Computed values

In3Al2N3P2 in Cm, Zn substituting for In (site 2 of 3), 1 in 9
functional: r2SCAN+SOC
remark: doubtful: it includes the strain energy of another functional's geometry
substitution energy: 0.18 eV

Cu8Te3SeS4 in P1
functional: HSE06
remark: doubtful: it includes the strain energy of another functional's geometry
energy of mixing from Cu2TeS and Cu2SeS in the Cmc21 structure: 2.269 meV/atom

ZnGePAs in Cc
functional: r2SCAN+D3(BJ)-ATM+SOC
computed widest gap near the Fermi level: 1.119 eV
computed gap between filled and empty levels: 1.119 eV

Ir2RuY4 in R-3m
functional: PET-OMAD-S (machine-learned potential)
energy of formation: -0.60 eV per atom

LaSc2Al2 in P4/mbm, (100) surface, 4.3 Å film
functional: GAM
work function: 3.64 eV

PtNbGe in P-6m2
functional: PBEsol+DMFT
largest lasting moment of a d shell in the paramagnet: 0.158 μB
largest instantaneous moment of a d shell: 1.747 μB
mass enhancement of the quasiparticles: 1.107

TiV5Mn4 in P4/mmm, (110) surface, 8.1 Å film
functional: HSEsol
computed band gap: 0.00 eV

BiLa4SbAsTe in P-1
functional: PET-OMat-S (machine-learned potential)
transverse speed of sound in a polycrystal: 2.070 km/s
elastic Debye temperature: 212.0 K

(110)-oriented Al4NiPtRu2 surface in P4mm, film thickness 6.4 Å
functional: HSE06
remark: doubtful
density of states within about 0.2 eV of the Fermi level: 0.248 states/eV per atom

ScPdZn4 in F-43m, neutral H interstitial, 24-atom cell
functional: r2SCAN+SOC
density of states within about 0.4 eV of the Fermi level: 0.528 states/eV per atom

Al3Zr12Hf in P4/mmm
functional: r2SCAN
lattice constant a: 4.416 Å
lattice constant c: 17.71 Å

triclinic W2La2O9, Ba substitutional on W (Ba(W)) (5-fold site), sublattice concentration 1/4
functional: LDA
remark: doubtful: the moment doesn't fit the electron count, so bands are partly filled on this k-mesh
net spin moment of the cell: 2.76 μB
largest spin moment on one atom: 0.576 μB

RhMo2V3 in P4/mmm
functional: PBEsol
bulk modulus: 243 GPa

Hg2CdSeTe2 in I-4m2, neutral Te monovacancy (V(Te)), 30-atom host supercell, chemical potentials taken from the elemental phases
functional: HSE06
remark: doubtful: it includes the strain energy of another functional's geometry
defect formation energy: 1.94 eV

AlGaInP3 in Pm, Ge substitutional on Ga (Ge(Ga)) (site 1 of 2), sublattice concentration 1/4
functional: r2SCAN
computed gap between filled and empty levels: 0.000 eV

KBH4 in P42/nmc, (001) surface, 16.3 Å film
functional: TASK
ionization potential: 7.10 eV